PBEsol+DMFT predicts that Rh3PO7 (R3m) has a computed band gap of 0.00 eV.
DFT-LDA gives α-CF4 (C2/c) (at 1.5 GPa) a computed smallest direct gap of 11.02 eV.
DFT (PBEsol) gives K2MgBr2Cl2 (I4/mmm) a hole mass (harmonic mean over directions) of 1.697 m_e, a shear modulus (Hill average) of 10.64 GPa, a Young's modulus (Hill average) of 27.50 GPa, an elastic constant C11 of 45.62 GPa and an elastic constant C12 of 11.97 GPa.
HSE06 hybrid DFT gives plutonium palladium silicide (PuPd2Si2) (I4/mmm) (+2.4% (110) biaxial strain, out-of-plane dimension fixed) a computed band gap of 0.00 eV.
HISS gives SrScS2 (Imma) (C2/m order) a density of states within about 0.4 eV of the Fermi level of 0.320 states/eV per atom.
r2SCAN meta-GGA gives CdGeTeO6 (P312) a formation energy of -1.49 eV per atom.
DFT-LDA gives AgGaS2 (silver gallium disulfide) (P3m1) (+3% strain along the [11-20] axis, no transverse cell relaxation) (remark: doubtful: the cells may differ in a second way, such as a distortion that only some of them made, so their differences needn't come from the stated change) a mean electron effective mass of 0.29 electron masses.
r2SCAN meta-GGA predicts that intermetallic MnNi2Ga3 (P4/mmm) (remark: not the ground state) has a bulk modulus of 135 GPa.
DD-RSH-CAM gives C16Co3CrNO14 (P21/m) a computed band gap of 5.01 eV.
r2SCAN meta-GGA predicts that NaSbO3 (sodium metaantimonate) (Cmcm) (under uniaxial strain of +1% in the [010] direction) has a longest distance from Sb to its first shell of neighbours of 1.988 Å and a mean transverse strain of -0.195 %.
optPBE-vdW gives barium copper selenide (BaCu4Se3) (Cmcm) a density of states within about 0.4 eV of the Fermi level of 0.068 states/eV per atom.
PBEsol+SOC predicts that intermetallic Y3Co2Zn (P4/mmm) has a net magnetic moment of 0.10 μB per atom.
HSE06 hybrid DFT gives Ba3Ga3Si2SbO14 (P321) a computed band gap of 5.38 eV.
MS-PBEl gives intermetallic Pt3Al4 (R-3m) a density of states within about 0.2 eV of the Fermi level of 0.359 states/eV per atom.
DFT (PBEsol) predicts that SrRuTeO6 (P312) (-1.5% equibiaxial strain in (0001)) has a volume of 13.9 Å³ per atom.
rev-vdW-DF2 predicts that orthorhombic silicon(IV) sulfide (under uniaxial strain of +1% in the [001] direction) (remark: doubtful: it relaxed to a cell whose proportions differ from the given one's by over 8%) has a computed band gap of 2.52 eV.